Task: estimate the DFT (PBEsol) result for Ti2TaMoC4 [P2/m, No. 10].
Answer: formation energy -0.69 eV/atom